Simulation summary

In3AgPtIrY3 in P-6; DFT-r2SCAN; dip position in the reflection spectrum: 390 nm; reflectance at the dip: 47 %